- single cobalt adatom on the (111) surface of platinum with quarter-monolayer carbon coverage: transition-state theory on RPBE with r²SCAN+rVV10's prefactor (remark: not checked against measurements; the added element's arrangement is assumed) Γ_hop per path in the easiest direction at 25 °C 44 s⁻¹, Γ_hop per path in the easiest direction at 100 °C 6800 s⁻¹, Γ_hop per path in the easiest direction at 250 °C 2.2e+06 s⁻¹, Γ_hop per path in the easiest direction at 400 °C 5.2e+07 s⁻¹
- perovskite superlattice with SrTiO3 and CaTiO3 layered parallel to the (001) plane, 3 and 1 cation planes in turn, stress-free, space group Pmc21: r²SCAN+rVV10 (remark: not checked against measurements) computed electronic band gap 2.42 eV
- SiH2Cl2* → SiHCl2* + H* on Mo-precovered, Si-terminated Mo3Si(110) (17.7 Mo/nm²), 1.35 nm² cell: optB88-vdW//rev-vdW-DF2 (remark: not checked against measurements; an adsorbed state may be short-lived; it may split as it lands) energy of reaction with all species adsorbed separately -2.46 eV
- clean Cu2O(111) slab, N atom (in C8H21N2Si; bonded to 2 C and Si, and to Cu of the surface) of reacted SiH2(NEt2)2 (split into C8H21N2Si (on Cu and O) and H (on Cu)), coverage 0.81 per nm²: PBEsol ΔSCF on r²SCAN+rVV10 geometries (remark: its lab check passed, but had no case like this; another termination may be more stable; the surface is metastable, as it has a lower form; includes a rearrangement of the slab; other products may be lower) BE(N 1s) relative to E_vac of the surface prior to adsorption (single-line experimental calibration) 404.94 eV
- amorphous InGaZnO4 (cooled at 3 K/ps), Ga atom (bonded to 6 O at 1.92 to 2.13 Å), defect-free, quenched sample 6: LAK on r²SCAN geometries (remark: such values missed their lab check; a learned potential made the glass) ⁷¹Ga C_Q 13.8 MHz
- rutile stannic oxide, point defect N(O), net spin 1 μB at charge 0 and 0 μB at charge -1: r²SCAN + one-dimensional multiphonon theory with HSE06 coupling (remark: other routes probably dominate; depends on where the coupling is taken; such values missed their lab check badly, and real capture can be far faster) direct multiphonon electron capture cross-section at 300 K, charge state 0 3.5e-22 cm²
- amorphous In-Ga-Zn oxide (In:Ga:Zn = 2:1:3), Zn atom (bonded to 4 O at 1.86 to 2.06 Å), defect-free, quenched sample 6: LAK on r²SCAN geometries (remark: such values missed their lab check; a learned potential made the glass) ⁶⁷Zn quadrupole coupling C_Q (eQV_zz/h) -22.0 MHz
- Si(100)-(2×1), with one Cl on each dimer atom, C atom (in C4H8O; bonded to 2 H and 2 C; one of 2 alike) of reacted butanal (inserted into a surface Si-Si bond), coverage 0.85 per nm²: HSE06 ΔSCF on r²SCAN+rVV10 geometries (remark: not checked against measurements; other products may be lower) core-level C 1s binding-energy shift (relative to C bonded to 2 H and 2 C in gaseous butanal, a mean over 2 such atoms) -1.27 eV
- α-cristobalite SiO2(101) surface with 4.9 single silanol groups per nm², C atom (in C12H21O5Ti; bonded to O and 3 C; one of 2 alike) of the adsorbed product of the step O-Ti(C5Me5)(OMe)2* + O3 → O-Ti(OMe)2(C5Me5O3)* (earlier: Ti(C5Me5)(OMe)3 binds at O-H and loses OMe as MeOH), coverage 0.61 per nm²: r²SCAN ΔSCF on r²SCAN+rVV10 geometries (remark: its lab check passed, but had no case like this; the product may have lower forms) BE(C 1s) relative to E_vac of the surface prior to adsorption (single-line experimental calibration) 291.90 eV
- uncovered (111) face of rhodium, Cl atom (bonded to 3 Rh of the surface; one of 2 alike) of the adsorbed product of the step SiH2Cl* → SiH2* + Cl* (earlier: SiH2Cl2 dissociates at its bond to Cl), coverage 1.01 per nm²: RPBE ΔSCF on r²SCAN+rVV10 geometries (remark: not checked against measurements; the product may have lower forms) ΔBE(Cl 2p3/2) vs. Cl bonded to Si in SiH2Cl2(g) (adsorbate-free surface work function Φ added) -2.81 eV
- the aqueous equilibrium [Ca(C2H3O2)(H2O)6]⁺ ⇌ [Ca(C2H3O2)(OH)(H2O)4] + H2O + H⁺, ligand, in any protonation state: acetate: PBE0-D3(BJ)/SMD//B3LYP-D4 with 12 explicit outer waters (remark: the same calculation in ωB97M-V/SMD missed its lab check; the method's mean absolute error on like measurements is 2.2 log units) acid dissociation exponent at 25 °C 9.5
- amorphous indium zinc oxide with an atomic In:Zn ratio of 1:2, O atom (of a hydroxyl; neighbours Zn at 1.96 Å (which has 5 O), Zn at 2.02 Å (4 O), Zn at 2.03 Å (4 O); H at 0.968 Å; 0.97 Å from the defect) at interstitial H (charge +1; as a hydroxyl; nearest metals Zn at 2.5 Å, Zn at 2.6 Å, Zn at 2.6 Å, Zn at 2.7 Å and Zn at 2.9 Å): LAK on r²SCAN geometries (remark: such values missed their lab check; a learned potential made the glass) ¹⁷O quadrupolar coupling constant C_Q -7.44 MHz, asymmetry parameter of the nuclear quadrupole interaction 0.21
- amorphous indium gallium oxide with an atomic In:Ga ratio of 3:1, O atom (bonded to 2 In and 2 Ga at 1.93 to 2.47 Å), defect-free, quenched sample 7: r²SCAN with semicore states (remark: such values missed their lab check; a learned potential made the glass) ¹⁷O quadrupolar coupling constant C_Q -2.42 MHz
- the gas-phase ligand exchange SiHCl3 + In(CH3)3 → SiHCl2CH3 + In(CH3)2Cl: ωB97M-V//ωB97X-D3(BJ) Eckart tunnelling factor κ at 100 °C for the highest TS 1, Eckart tunnelling factor κ at 200 °C for the highest TS 1, Eckart tunnelling factor κ at 300 °C for the highest TS 1, Eckart tunnelling factor κ at 400 °C for the highest TS 1
- MeOH adsorbed on bare diamond(100), with symmetric dimers (2×1), coverage 0.99 per nm², intact: HSE06-D3//r²SCAN+rVV10 (remark: the same calculation in r2SCAN+rVV10 missed its lab check; at best metastable, as a reacted form is lower in r2SCAN+rVV10) ΔE_ads (negative means binding) -0.30 eV
- sapphire (aluminium oxide), C(O)-Y(Al), in its lowest form at each charge: HSE06 (remark: the supercell may bias an open shell's anisotropy; not checked against measurements) biaxial strain coefficient of the formation energy ((001) plane, tensile strain positive) in charge state -1, Fermi energy at the valence-band maximum -673 meV/%, rate of change of the formation energy with uniaxial-stress tensile strain along [100], q = -1, Fermi energy at the valence band edge, lowest value over orientations -249 meV/%, max ∂E_form/∂ε for [100] uniaxial stress, tension positive, maximum taken over orientations, charge state q = -1, εF = VBM -225 meV/%
- amorphous phase of In-Ga-Zn-O with 2:3:1 cation stoichiometry, O atom (neighbours Ga at 1.83 Å (which has 4 O), Ga at 1.84 Å (4 O), Zn at 2.35 Å (5 O), In at 2.37 Å (6 O)), defect-free, quenched sample 1, 1 eV broadening, energy scale calibrated to ZnO's measured peak: r²SCAN with half a core hole (remark: not checked against measurements; a learned potential made the glass) maximum cross-section σ_max of the 1st of 4 O K-edge absorption peaks 1.05 Mb, peak absorption cross section at the oxygen K edge (2nd peak out of 4) 1.29 Mb, O K-edge absorption cross section at the 3rd of 4 peaks 0.97 Mb, O K-edge XAS intensity at the top of peak 4 of 4 (as a cross section) 0.35 Mb
- *OC(O)CC(O)O → *OC(O)CCO + *O over Ir(100): optB88-vdW//rev-vdW-DF2 (remark: not checked against measurements) energy of reaction with all species adsorbed separately 0.33 eV
- HCl/Ge(100) at a coverage of 4.7 HCl per nm² (starting from the clean p(2×2) buckled-dimer surface), recoil ejection of Cl from the surface, kick along the outward normal to the Cl atom, which has 1 Cl-Ge bond to the surface and is outermost, 1.28 nm² cell at 0 K: r²SCAN molecular dynamics (remark: this method missed its lab check on differences between elements' cohesive energies; from the kinematics of one elastic head-on hit from behind, so not a sputtering threshold) minimum He ion energy needed to transfer the threshold recoil energy 11.1 eV, minimum Ne ion energy needed to transfer the threshold recoil energy 4.39 eV, minimum Ar ion energy needed to transfer the threshold recoil energy 4.08 eV, minimum Kr ion energy needed to transfer the threshold recoil energy 4.86 eV, minimum Xe ion energy needed to transfer the threshold recoil energy 6.07 eV, minimum incident electron energy to transfer the threshold recoil energy 61.9 keV
- the gas-phase protolysis Si(CH3)4 + N2H4 → Si(CH3)3(NHNH2) + CH4: transition-state theory with Eckart tunneling on CCSD(T)//ωB97X-D3(BJ) (remark: the same calculation in ωB97M-V missed its lab check on rates) decadic logarithm of the reaction rate constant in cm³ per molecule per second at 100 °C in the high-pressure limit -43.5, decadic logarithm of the reaction rate constant in cm³ per molecule per second at 200 °C in the high-pressure limit -37.2, decadic logarithm of the reaction rate constant in cm³ per molecule per second at 300 °C in the high-pressure limit -33.1, decadic logarithm of the reaction rate constant in cm³ per molecule per second at 400 °C in the high-pressure limit -30.1
- thermal ALD of ruthenium on (10-15)-oriented ruthenium by sequential exposure to Ru(acac)2(CO)2 and O3, doses: 10 Pa for 2 s then 100 Pa for 10 s, with 5 s purges, acac: acetylacetonate: a mean-field microkinetic model on RPBE//rev-vdW-DF2 (worse than guessing on published processes) (remark: this model missed its lab check; every site acts as a step edge in the model; the model has no sink for the precursor's carbon, so any that stays limits growth; saturation is unsure, as dense layers rebuild the surface; self-limited growth) net growth per cycle (GPC) of Ru at 200 °C 0.25 atoms/nm²
- clean (010) surface of β-Ga2O3, F atom (bonded to Mo; F-Mo 1.81 Å; one of 2 alike) of intact adsorbed MoF6, coverage 0.73 per nm²: r²SCAN ΔSCF on r²SCAN+rVV10 geometries (remark: not checked against measurements; the surface is metastable, as it has a lower form; partly dissociated, with a bond stretched by over 18%; at best metastable, as a reacted form is lower; a bond of the surface opens; less sure, as electrons probably drifted into a level that the hole pulls down) F 1s XPS chemical shift referenced to the F atom bonded to Mo in the free MoF6 molecule -2.20 eV, final-state term of ΔBE(F 1s) vs. gas-phase MoF6 (reference F bonded to Mo) -1.48 eV
- anatase-phase TiO2 in which 1 Pb and 2 Ta replace Ti atoms in a cell of 16 formula units, lowest arrangement found, stress-free, space group P1: r²SCAN+rVV10 (remark: not checked against measurements) maximum oxygen offset with respect to its site in the ideal structure 0.79 angstrom
- Sn–O bond breaking in Sn(OH)3–OGa(OH)2(H2O) by HF2⁻ (aq), a cluster model of oxides of In, Ga, Zn or Sn such as IGZO or ITO, 3 further explicit waters, etchant at 1 mol/L, a path on which the metal first binds the new group: r²SCAN-D4/SMD//B3LYP-D4 (remark: this method missed its lab check; the change with temperature is unreliable; the metal has fewer neighbors than in many solids, so may react far more easily than its film; the metal may hold too few waters; ωB97M-V's barriers on metals are below measured ones; forms with a further bridge, which can be much lower, were left out) common logarithm of the transition-state theory (TST) rate per bond per second in 1 molar etchant at 80 °C 7.1